Relaxed structures from a DFT study of an O vacancy near the interface of SiO2 on the polar faces of 4H-SiC (model 3)

They can include metastable forms and reference structures, such as a clean host or a free molecule. Learned potentials proposed many of the starting structures, and made any amorphous part.

A reaction's end (C91FH9O61Si119), relaxed in r2SCAN:
281
Lattice="11.0972 0 0 -0.4268 11.089 0 -0.2774 0.1456 26.3739" pbc="T T T"
C 4.115 4.503 0.618
C 3.263 7.494 0.567
C 8.483 8.895 0.573
C 0.031 0.063 0.684
C 8.027 0.789 0.652
C 5.016 1.532 0.701
C 10.127 3.019 0.725
C 7.124 3.766 0.684
C 1.149 5.218 0.738
C 0.334 8.152 0.739
C 5.478 9.661 0.678
C 1.966 2.202 0.789
C 9.289 5.945 0.818
C 6.293 6.699 0.767
C 2.404 10.417 0.824
Si 9.766 1.27 1.249
Si 10.181 9.422 1.249
Si 6.729 2.024 1.303
Si 3.715 2.761 1.258
Si 0.719 3.503 1.347
Si 8.839 4.232 1.334
Si 5.839 4.978 1.318
Si 2.856 5.745 1.26
Si 8.016 7.192 1.333
Si 5 7.945 1.29
Si 2.016 8.661 1.349
Si 7.194 10.142 1.272
Si 4.175 10.893 1.286
Si -0.113 6.445 1.361
Si 1.608 0.539 1.608
C 9.725 1.272 3.178
C 6.721 2.014 3.191
C 3.718 2.76 3.176
C 0.738 3.499 3.233
C 8.845 4.225 3.222
C 5.849 4.972 3.202
C 2.875 5.731 3.172
C -0.104 6.456 3.241
C 8.003 7.203 3.215
C 4.995 7.938 3.186
C 2.025 8.662 3.235
C 10.144 9.412 3.178
C 7.171 10.142 3.172
C 4.156 10.886 3.193
C 1.599 0.536 3.395
Si 6.303 0.282 3.815
Si 8.433 2.498 3.83
Si 5.432 3.247 3.824
Si 2.451 4.001 3.829
Si 7.568 5.466 3.835
Si 4.575 6.212 3.828
Si 9.712 7.694 3.846
Si 6.717 8.426 3.825
Si 3.729 9.166 3.848
Si 8.872 10.64 3.826
Si 3.332 1.042 3.88
Si 0.3 1.789 3.896
Si 10.555 4.734 3.86
Si 1.601 6.942 3.861
Si 0.736 9.874 3.897
C 6.3 0.282 5.718
C 8.432 2.503 5.729
C 5.439 3.247 5.721
C 2.456 3.997 5.731
C 7.572 5.47 5.73
C 4.58 6.211 5.724
C 9.712 7.694 5.745
C 6.714 8.424 5.723
C 3.729 9.167 5.744
C 8.864 10.638 5.732
C 3.32 1.038 5.764
C 0.313 1.783 5.776
C 10.565 4.736 5.752
C 1.605 6.946 5.754
C 0.742 9.891 5.783
Si 6.72 2.011 6.343
Si 5.86 4.978 6.347
Si 1.6 0.543 6.39
Si 9.707 1.274 6.372
Si 3.735 2.767 6.366
Si 0.751 3.509 6.381
Si 8.857 4.236 6.354
Si 2.881 5.718 6.372
Si -0.103 6.463 6.379
Si 8.002 7.197 6.356
Si 5.007 7.932 6.362
Si 2.029 8.666 6.395
Si 10.133 9.409 6.395
Si 7.154 10.141 6.355
Si 4.168 10.886 6.37
C 6.717 2.01 8.227
C 3.729 2.766 8.248
C 8.866 4.242 8.235
C 5.858 4.98 8.234
C 8.009 7.199 8.243
C 7.154 10.135 8.247
C 1.6 0.546 8.287
C 9.712 1.272 8.251
C 0.756 3.508 8.271
C 2.878 5.72 8.263
C -0.096 6.471 8.272
C 5.006 7.929 8.253
C 2.029 8.672 8.288
C 10.139 9.415 8.291
C 4.161 10.886 8.256
Si 7.151 3.746 8.835
Si 10.985 0.051 8.926
Si 8.005 0.775 8.86
Si 5.001 1.53 8.869
Si 2.035 2.276 8.915
Si 10.141 2.996 8.873
Si 4.148 4.484 8.887
Si 1.175 5.235 8.911
Si 9.294 5.975 8.878
Si 6.304 6.708 8.866
Si 3.302 7.436 8.918
Si 0.323 8.193 8.94
Si 8.439 8.911 8.916
Si 5.443 9.652 8.881
Si 2.455 10.398 8.911
C 7.999 0.765 10.734
C 7.157 3.75 10.7
C 6.314 6.711 10.747
C 10.98 0.061 10.84
C 4.991 1.531 10.754
C 2.04 2.284 10.826
C 10.144 2.989 10.754
C 4.143 4.485 10.781
C 1.172 5.239 10.813
C 9.312 5.98 10.765
C 3.295 7.431 10.831
C 8.45 8.903 10.835
C 5.441 9.646 10.77
C 2.453 10.404 10.808
C 0.331 8.208 10.864
Si 6.718 2.018 11.286
Si 8.876 4.243 11.314
Si 5.871 4.982 11.312
Si 1.603 0.555 11.441
Si 9.663 1.289 11.429
Si 0.735 3.513 11.415
Si 8.019 7.157 11.44
Si 5.02 7.915 11.396
Si 7.151 10.136 11.395
Si 4.17 10.889 11.394
Si 3.757 2.775 11.468
Si 2.871 5.699 11.477
Si -0.092 6.476 11.464
Si 2.046 8.696 11.491
Si 10.145 9.436 11.52
C 6.714 2 13.097
C 8.904 4.257 13.138
C 5.855 4.988 13.13
C 1.605 0.589 13.326
C 0.706 3.52 13.297
C 5.027 7.881 13.274
C 7.138 10.115 13.274
C 4.191 10.886 13.279
C 9.611 1.302 13.355
C 2.868 5.676 13.44
C -0.066 6.488 13.384
C 8.024 7.113 13.371
C 2.079 8.724 13.426
C 3.79 2.782 13.45
C 10.151 9.464 13.489
Si 6.322 0.34 13.787
Si 0.238 1.796 13.847
Si 3.36 1.025 13.923
Si 8.282 2.656 13.865
Si 5.646 3.302 13.896
Si 10.511 4.761 13.897
Si 7.535 5.267 13.889
Si 4.636 6.138 13.883
Si 6.738 8.357 13.856
Si 2.387 3.914 14.047
Si 1.65 6.995 14.026
Si 9.714 7.685 14.023
Si 3.852 9.164 13.967
Si 8.774 10.669 14.015
Si 0.807 9.993 14.075
C 7.162 3.731 15.117
O 6.448 0.58 15.404
O 3.427 0.845 15.547
O 0.091 1.862 15.46
O 10.208 4.83 15.531
O 4.875 5.929 15.498
H 9.702 7.649 15.506
O 6.7 8.266 15.483
O 4.22 9.157 15.6
O 2.05 3.632 15.681
O 1.776 7.189 15.659
O 1.025 10.238 15.721
O 8.45 10.708 15.653
H 7.166 3.724 16.203
Si 1.016 2.64 16.528
Si 5.541 8.764 16.503
Si 7.104 11.131 16.482
Si 2.41 0.161 16.604
Si 10.52 4.878 17.119
Si 4.721 6.055 17.099
Si 1.874 6.751 17.21
O 1.707 1.438 17.343
O 6.287 9.97 17.292
O 7.898 1.211 17.521
O 0.007 3.42 17.522
O 0.606 5.863 17.503
O 3.181 5.862 17.487
O 5.194 7.555 17.517
O 2.743 10.53 17.823
O 5.525 4.911 17.889
O 9.348 5.479 18.066
O 1.842 7.887 18.353
Si 7.599 1.688 19.021
O 7.052 3.208 19.065
Si 5.754 4.148 19.297
Si 2.611 10.535 19.439
Si 9.658 6.24 19.496
O 10.58 7.592 19.474
O 6.501 0.722 19.74
O 4.49 3.224 19.731
Si 0.979 8.19 19.704
O 8.981 1.609 19.867
O 1.209 9.799 19.87
O 3.068 0.958 20.038
O 3.877 9.645 19.951
O 8.224 6.696 20.053
O 10.375 5.11 20.424
O 6.047 5.25 20.448
O 5.957 7.92 20.478
Si 3.821 2.185 20.794
Si 6.833 6.611 20.852
Si 4.854 8.96 21.043
O 1.556 7.507 21.062
Si 6.25 0.64 21.354
Si 9.026 1.64 21.482
O 4.953 1.513 21.737
O 2.845 3.008 21.783
O 5.632 10.18 21.79
Si 10.344 4.489 21.916
O 7.522 1.36 22.041
O 9.56 3.076 21.972
O 9.9 0.404 22.059
O 2.944 5.641 22.133
O 3.942 8.096 22.055
Si 2.613 7.217 22.241
O 7.161 6.562 22.445
O 0.713 4.272 22.525
Si 2.313 4.245 22.666
O 9.601 5.571 22.845
F -0.157 8.713 22.894
H 0.614 8.418 23.348
Si 8.264 6.114 23.537
Si 9.506 11.107 23.623
O 2.055 7.621 23.781
O 0.374 0.208 24.062
O 8.838 9.724 24.069
O 2.695 4.175 24.252
O 9.054 1.063 24.495
O 7.729 4.96 24.514
O 8.697 7.295 24.55
O 5.26 4.177 24.61
O 3.987 9.12 24.65
O 7.033 2.458 24.664
O 6 11.1 24.654
O 4.054 6.412 24.752
O 6.513 8.617 24.757
Si 3.183 7.753 25.034
Si 3.899 4.832 25.131
Si 8.104 8.705 25.073
Si 7.58 1.056 25.174
Si 6.731 3.918 25.205
Si 5.388 9.697 25.216
Si 0.878 0.49 25.546
O 1.418 2.042 25.733
O 1.76 10.587 25.762
H 4.736 1.667 25.975
H 9.883 3.203 26.001
H 0.815 5.345 26.013
H 6.027 6.831 26.047
H 0.089 8.252 26.015
H 9.051 6.081 26.107

A reaction's end (C91FH9O61Si119), relaxed in r2SCAN:
281
Lattice="11.0972 0 0 -0.4268 11.089 0 -0.2774 0.1456 26.3739" pbc="T T T"
C 4.148 4.515 0.624
C 3.334 7.511 0.583
C 0.065 0.079 0.731
C 8.053 0.833 0.687
C 5.052 1.563 0.73
C 10.159 3.05 0.74
C 7.161 3.805 0.688
C 5.543 9.7 0.709
C 1.988 2.214 0.775
C 1.186 5.252 0.751
C 9.316 6.004 0.803
C 6.348 6.753 0.779
C 0.373 8.201 0.794
C 2.451 10.44 0.846
C 8.515 9 0.909
Si 9.8 1.299 1.278
Si 6.76 2.066 1.332
Si 3.742 2.78 1.269
Si 0.756 3.531 1.35
Si 8.876 4.279 1.338
Si 5.875 5.021 1.318
Si 2.9 5.768 1.27
Si 5.053 7.983 1.314
Si 4.22 10.924 1.31
Si -0.078 6.486 1.368
Si 8.058 7.247 1.391
Si 2.069 8.682 1.367
Si 10.242 9.465 1.386
Si 7.216 10.217 1.402
Si 1.65 0.566 1.625
C 9.758 1.3 3.206
C 6.752 2.051 3.218
C 3.746 2.786 3.19
C 0.773 3.524 3.242
C 8.88 4.26 3.23
C 5.883 5.006 3.208
C 2.913 5.756 3.185
C 5.039 7.971 3.211
C 4.193 10.916 3.22
C -0.072 6.483 3.256
C 8.039 7.226 3.268
C 2.071 8.689 3.26
C 10.203 9.449 3.279
C 7.187 10.199 3.27
C 1.637 0.564 3.415
Si 5.461 3.282 3.838
Si 2.484 4.028 3.843
Si 4.61 6.243 3.843
Si 6.325 0.326 3.871
Si 3.365 1.071 3.902
Si 0.337 1.816 3.915
Si 8.467 2.532 3.85
Si 10.591 4.761 3.872
Si 7.601 5.495 3.862
Si 1.637 6.968 3.876
Si 9.751 7.719 3.89
Si 6.752 8.458 3.869
Si 3.769 9.193 3.874
Si 0.791 9.904 3.946
Si 8.908 10.675 3.884
C 5.466 3.275 5.737
C 2.486 4.02 5.747
C 4.612 6.236 5.742
C 6.324 0.315 5.762
C 3.351 1.063 5.787
C 0.345 1.805 5.797
C 8.463 2.528 5.75
C 10.596 4.758 5.767
C 7.601 5.489 5.755
C 1.637 6.97 5.771
C 9.747 7.715 5.782
C 6.746 8.448 5.761
C 3.764 9.192 5.77
C 0.786 9.918 5.824
C 8.897 10.665 5.778
Si 1.634 0.569 6.419
Si 9.739 1.301 6.399
Si 6.748 2.04 6.369
Si 3.765 2.791 6.385
Si 0.782 3.531 6.399
Si 8.889 4.259 6.374
Si 5.89 5.001 6.367
Si 2.912 5.74 6.388
Si -0.07 6.484 6.4
Si 8.034 7.217 6.382
Si 5.039 7.955 6.386
Si 2.065 8.688 6.421
Si 10.17 9.432 6.426
Si 7.182 10.168 6.387
Si 4.194 10.912 6.4
C 1.628 0.566 8.314
C 9.741 1.292 8.276
C 6.745 2.031 8.252
C 3.757 2.784 8.268
C 0.785 3.525 8.288
C 8.896 4.259 8.256
C 5.886 4.997 8.253
C 2.905 5.737 8.279
C -0.066 6.488 8.291
C 8.038 7.216 8.266
C 5.033 7.947 8.275
C 2.058 8.689 8.312
C 10.17 9.433 8.318
C 7.182 10.155 8.274
C 4.185 10.905 8.282
Si 8.032 0.795 8.884
Si 5.027 1.548 8.893
Si 2.063 2.294 8.937
Si 10.17 3.014 8.894
Si 7.179 3.764 8.854
Si 4.175 4.501 8.903
Si 1.201 5.25 8.925
Si 9.323 5.99 8.895
Si 6.332 6.724 8.882
Si 3.329 7.452 8.935
Si 8.467 8.928 8.936
Si 5.469 9.672 8.9
Si 2.481 10.414 8.936
Si -0.084 0.069 8.95
Si 0.353 8.208 8.962
C 7.182 3.759 10.718
C 8.025 0.778 10.758
C 5.015 1.542 10.78
C 2.065 2.297 10.847
C 10.169 2.998 10.774
C 4.164 4.498 10.796
C 1.19 5.248 10.822
C 9.339 5.99 10.78
C 6.338 6.723 10.758
C 3.317 7.443 10.842
C 5.465 9.663 10.784
C 2.477 10.415 10.833
C -0.092 0.073 10.863
C 0.357 8.217 10.885
C 8.477 8.914 10.85
Si 6.742 2.027 11.312
Si 8.9 4.253 11.327
Si 5.896 4.992 11.319
Si 0.758 3.523 11.432
Si 8.045 7.166 11.447
Si 5.044 7.932 11.395
Si 7.176 10.146 11.409
Si 4.193 10.897 11.419
Si 1.628 0.568 11.464
Si 9.688 1.299 11.452
Si 3.781 2.787 11.489
Si 2.883 5.711 11.479
Si -0.068 6.485 11.481
Si 2.071 8.706 11.513
Si 10.17 9.445 11.536
C 6.735 1.999 13.125
C 8.924 4.261 13.148
C 5.876 4.994 13.134
C 1.629 0.597 13.349
C 0.727 3.526 13.313
C 5.049 7.895 13.261
C 7.161 10.115 13.286
C 4.212 10.885 13.308
C 9.634 1.305 13.384
C 2.869 5.688 13.426
C -0.048 6.492 13.404
C 8.051 7.116 13.368
C 3.812 2.789 13.473
C 2.101 8.73 13.452
C 10.175 9.467 13.501
Si 6.344 0.334 13.808
Si 4.634 6.156 13.826
Si 3.384 1.028 13.949
Si 0.261 1.804 13.87
Si 8.304 2.663 13.883
Si 5.667 3.312 13.914
Si 10.528 4.764 13.908
Si 7.555 5.276 13.894
Si 6.761 8.351 13.851
Si 9.732 7.689 14.034
Si 3.878 9.156 13.995
Si 8.797 10.662 14.027
Si 2.409 3.927 14.055
Si 1.663 7.006 14.052
Si 0.826 10.001 14.093
C 7.188 3.742 15.125
O 6.464 0.527 15.431
O 4.78 5.994 15.43
O 0.123 1.88 15.485
O 10.214 4.813 15.541
H 9.71 7.652 15.517
O 6.738 8.21 15.474
O 3.449 0.832 15.574
O 4.255 9.085 15.632
O 2.08 3.658 15.694
O 1.772 7.214 15.693
O 1.025 10.252 15.742
O 8.473 10.653 15.664
H 7.192 3.734 16.209
Si 1.053 2.663 16.545
Si 5.582 8.651 16.517
Si 7.118 11.045 16.491
Si 2.414 0.168 16.627
Si 4.663 5.957 17.018
Si 10.516 4.875 17.127
Si 1.841 6.781 17.252
O 6.316 9.872 17.304
O 1.742 1.462 17.365
O 7.921 1.125 17.526
O 0.051 3.444 17.546
O 5.289 4.535 17.463
O 0.549 5.917 17.509
O 3.147 5.895 17.52
O 5.291 7.392 17.507
O 2.71 10.51 17.852
O 9.318 5.434 18.07
O 1.799 7.847 18.47
O 6.915 3.145 18.941
Si 7.557 1.662 18.982
Si 5.539 3.993 18.965
Si 9.572 6.26 19.471
O 10.464 7.638 19.462
Si 2.578 10.48 19.466
O 4.352 3.09 19.587
O 6.517 0.663 19.736
O 8.929 1.728 19.841
O 5.661 5.386 19.754
Si 0.873 8.19 19.77
O 3.86 9.58 19.93
O 1.152 9.794 19.897
O 8.087 6.657 19.952
O 3.024 0.871 20.137
O 10.348 5.226 20.465
Si 6.631 6.353 20.584
O 5.879 7.786 20.669
Si 3.78 2.149 20.786
Si 4.782 8.901 21.08
O 1.306 7.594 21.233
Si 6.248 0.599 21.345
Si 8.986 1.792 21.448
O 4.993 1.554 21.692
O 2.84 3.041 21.76
O 5.572 10.146 21.793
O 9.301 3.285 21.927
Si 10.275 4.571 21.938
O 6.917 5.377 21.884
O 7.573 1.232 22.043
O 10.146 0.858 22.058
O 2.774 5.688 22.122
O 3.771 8.139 22.067
Si 2.452 7.265 22.336
O 0.627 4.214 22.542
Si 2.249 4.252 22.658
O 9.491 5.599 22.911
O 7.652 7.413 22.965
O 8.962 9.666 23.014
Si 7.898 5.825 23.084
Si 9.571 11.107 23.414
O 2.098 7.598 23.922
Si 8.139 8.6 23.88
O -0.07 11.113 24.104
O 2.703 4.174 24.228
O 8.985 0.572 24.538
O 7.501 5.216 24.521
O 6.259 0.241 24.727
O 7.469 2.586 24.673
O 5.252 3.928 24.67
O 4.225 9.002 24.66
O 6.862 9.049 24.734
O 4.168 6.335 24.754
F 9.237 7.987 24.857
Si 3.939 4.759 25.126
Si 3.306 7.7 25.059
Si 7.602 1.068 25.209
Si 6.778 3.935 25.216
Si 5.498 9.808 25.246
Si 0.881 0.435 25.568
O 1.411 2.007 25.722
O 1.805 10.585 25.782
H 4.77 1.69 26.007
H 9.915 3.227 26.015
H 0.853 5.387 26.026
H 9.047 6.155 26.085
H 6.117 6.897 26.059
H 0.102 8.341 26.072
H 8.262 9.196 26.21

A reaction's end (C91FH9O61Si119), relaxed in HSE06:
281
Lattice="11.0972 0 0 -0.4268 11.089 0 -0.2774 0.1456 26.3739" pbc="T T T"
C 4.104 4.502 0.627
C 3.259 7.494 0.574
C 8.479 8.895 0.583
C 0.026 0.066 0.699
C 8.021 0.79 0.667
C 5.01 1.533 0.715
C 10.121 3.02 0.738
C 7.116 3.768 0.694
C 5.472 9.662 0.693
C 1.957 2.201 0.794
C 1.142 5.219 0.751
C 9.282 5.948 0.826
C 6.287 6.702 0.778
C 0.329 8.154 0.75
C 2.395 10.421 0.824
Si 9.76 1.272 1.263
Si 6.723 2.026 1.315
Si 3.706 2.761 1.271
Si 8.832 4.234 1.343
Si 5.829 4.979 1.325
Si 2.849 5.747 1.27
Si 8.009 7.194 1.343
Si 4.993 7.946 1.301
Si 10.177 9.424 1.261
Si 7.19 10.142 1.282
Si 4.167 10.895 1.297
Si 0.714 3.504 1.361
Si -0.118 6.447 1.372
Si 2.011 8.664 1.356
Si 1.603 0.541 1.621
C 9.72 1.273 3.186
C 6.716 2.016 3.199
C 3.712 2.761 3.184
C 0.733 3.501 3.243
C 8.84 4.228 3.228
C 5.843 4.973 3.207
C 2.871 5.733 3.178
C -0.109 6.458 3.249
C 7.998 7.205 3.223
C 4.99 7.94 3.194
C 2.021 8.665 3.24
C 10.139 9.414 3.184
C 7.167 10.143 3.178
C 4.151 10.888 3.2
C 1.594 0.538 3.406
Si 6.299 0.283 3.818
Si 8.429 2.5 3.835
Si 5.427 3.248 3.828
Si 2.447 4.003 3.834
Si 7.562 5.468 3.838
Si 4.57 6.214 3.832
Si 6.711 8.428 3.829
Si 8.867 10.641 3.831
Si 3.328 1.044 3.886
Si 0.295 1.791 3.902
Si 10.55 4.735 3.864
Si 1.596 6.944 3.864
Si 9.707 7.697 3.851
Si 3.724 9.167 3.852
Si 0.732 9.875 3.902
C 6.297 0.283 5.718
C 8.429 2.505 5.729
C 5.435 3.249 5.721
C 2.453 3.999 5.732
C 7.567 5.472 5.73
C 4.576 6.213 5.725
C 9.709 7.696 5.746
C 6.71 8.425 5.724
C 3.725 9.169 5.745
C 8.86 10.639 5.733
C 3.317 1.04 5.767
C 0.31 1.785 5.778
C 10.562 4.739 5.752
C 1.601 6.949 5.754
C 0.739 9.893 5.785
Si 6.717 2.012 6.339
Si 5.856 4.98 6.344
Si 1.597 0.545 6.388
Si 9.704 1.276 6.369
Si 3.732 2.769 6.364
Si 0.748 3.512 6.379
Si 8.854 4.238 6.35
Si 2.878 5.72 6.37
Si -0.107 6.466 6.376
Si 7.998 7.199 6.352
Si 5.003 7.934 6.36
Si 2.025 8.668 6.394
Si 10.13 9.411 6.394
Si 7.15 10.142 6.352
Si 4.165 10.888 6.368
C 9.71 1.273 8.245
C 6.715 2.012 8.221
C 3.726 2.768 8.243
C 8.865 4.244 8.229
C 5.855 4.982 8.227
C 8.008 7.201 8.236
C 5.004 7.931 8.247
C 7.152 10.136 8.242
C 1.597 0.548 8.283
C 0.755 3.51 8.265
C 2.876 5.722 8.258
C -0.098 6.474 8.266
C 2.026 8.674 8.284
C 10.137 9.416 8.286
C 4.159 10.888 8.25
Si 8.003 0.776 8.85
Si 7.149 3.748 8.823
Si 10.983 0.053 8.919
Si 4.998 1.532 8.86
Si 2.034 2.278 8.908
Si 10.14 2.998 8.863
Si 4.145 4.486 8.879
Si 1.173 5.237 8.903
Si 9.292 5.977 8.868
Si 6.302 6.71 8.855
Si 3.3 7.437 8.911
Si 0.322 8.195 8.934
Si 8.437 8.912 8.909
Si 5.441 9.654 8.873
Si 2.453 10.4 8.904
C 7.999 0.766 10.72
C 4.989 1.533 10.742
C 10.144 2.99 10.74
C 7.157 3.752 10.685
C 6.314 6.714 10.732
C 10.978 0.064 10.829
C 2.04 2.287 10.815
C 4.14 4.487 10.769
C 1.172 5.242 10.801
C 9.313 5.983 10.751
C 3.294 7.432 10.819
C 8.451 8.904 10.823
C 5.44 9.648 10.758
C 2.453 10.406 10.797
C 0.331 8.211 10.853
Si 6.718 2.019 11.266
Si 8.877 4.246 11.295
Si 5.87 4.984 11.29
Si 1.603 0.558 11.426
Si 9.662 1.291 11.415
Si 0.734 3.516 11.399
Si 8.019 7.157 11.424
Si 5.02 7.916 11.38
Si 7.151 10.138 11.378
Si 4.17 10.891 11.38
Si 3.757 2.777 11.456
Si 2.87 5.701 11.464
Si -0.092 6.478 11.45
Si 2.046 8.698 11.478
Si 10.144 9.438 11.506
C 6.714 2 13.073
C 8.907 4.259 13.116
C 5.855 4.99 13.104
C 1.605 0.594 13.308
C 9.608 1.307 13.339
C 0.706 3.524 13.278
C 8.025 7.109 13.349
C 5.028 7.881 13.254
C 7.139 10.115 13.254
C 4.193 10.888 13.264
C 3.795 2.785 13.433
C 2.868 5.678 13.423
C -0.064 6.492 13.367
C 2.082 8.728 13.41
C 10.152 9.468 13.469
Si 6.327 0.342 13.767
Si 0.237 1.801 13.826
Si 8.28 2.66 13.838
Si 6.74 8.356 13.83
Si 3.36 1.027 13.905
Si 5.649 3.305 13.867
Si 10.511 4.767 13.881
Si 7.534 5.266 13.861
Si 4.637 6.138 13.862
Si 3.857 9.166 13.947
Si 2.388 3.915 14.024
Si 1.651 7 14.009
Si 9.713 7.688 13.999
Si 8.775 10.671 13.993
Si 0.809 9.998 14.056
C 7.161 3.733 15.082
O 6.464 0.587 15.381
O 0.089 1.871 15.436
O 3.426 0.845 15.526
O 10.207 4.841 15.514
O 4.88 5.922 15.474
H 9.694 7.656 15.481
O 6.711 8.261 15.454
O 1.777 7.198 15.64
O 4.235 9.153 15.575
O 8.457 10.707 15.629
O 2.051 3.632 15.653
O 1.025 10.247 15.699
H 7.163 3.726 16.167
Si 1.016 2.647 16.5
Si 5.556 8.757 16.472
Si 7.113 11.128 16.458
Si 2.407 0.169 16.583
Si 10.528 4.887 17.099
Si 4.728 6.053 17.073
Si 1.878 6.761 17.19
O 1.705 1.447 17.315
O 6.298 9.964 17.258
O 7.908 1.196 17.509
O 0.014 3.43 17.495
O 0.614 5.87 17.478
O 3.188 5.877 17.46
O 5.213 7.548 17.484
O 2.732 10.543 17.809
O 5.52 4.905 17.867
O 9.365 5.485 18.058
O 1.844 7.885 18.344
Si 7.605 1.68 19.003
O 7.051 3.197 19.035
Si 5.762 4.145 19.273
Si 2.609 10.544 19.424
Si 9.659 6.254 19.484
O 10.591 7.595 19.464
O 6.506 0.721 19.722
O 4.498 3.231 19.721
Si 0.987 8.195 19.693
O 8.981 1.597 19.857
O 3.872 9.654 19.938
O 1.211 9.804 19.853
O 3.067 0.967 20.025
O 8.222 6.73 20.014
O 10.347 5.132 20.439
O 6.073 5.25 20.414
O 5.946 7.916 20.472
Si 3.824 2.192 20.78
Si 6.842 6.618 20.826
Si 4.849 8.966 21.027
O 1.561 7.524 21.058
Si 6.251 0.642 21.332
Si 9.027 1.633 21.471
O 4.955 1.512 21.714
O 2.859 3.021 21.772
O 5.633 10.184 21.765
Si 10.338 4.484 21.916
O 7.52 1.363 22.021
O 9.568 3.067 21.95
O 3.938 8.111 22.045
O 9.89 0.402 22.071
O 2.935 5.652 22.128
Si 2.614 7.229 22.236
O 7.187 6.555 22.413
O 0.717 4.266 22.5
Si 2.313 4.252 22.654
O 9.599 5.534 22.882
F -0.136 8.709 22.926
H 0.635 8.408 23.369
Si 8.256 6.107 23.536
Si 9.497 11.108 23.635
O 2.069 7.625 23.781
O 0.361 0.224 24.079
O 8.847 9.72 24.085
O 2.686 4.182 24.242
O 9.039 1.053 24.506
O 7.682 4.977 24.515
O 8.681 7.291 24.547
O 5.237 4.148 24.63
O 7.038 2.462 24.678
O 3.992 9.113 24.665
O 5.989 11.105 24.677
O 4.051 6.402 24.765
O 6.513 8.627 24.771
Si 3.189 7.747 25.04
Si 3.885 4.825 25.138
Si 8.103 8.703 25.08
Si 7.571 1.057 25.191
Si 6.715 3.917 25.215
Si 5.386 9.699 25.234
Si 0.869 0.498 25.562
O 1.41 2.045 25.758
O 1.751 10.601 25.782
H 4.731 1.669 25.991
H 9.879 3.201 26.016
H 0.808 5.344 26.028
H 0.082 8.254 26.028
H 9.04 6.088 26.114
H 6.02 6.837 26.059
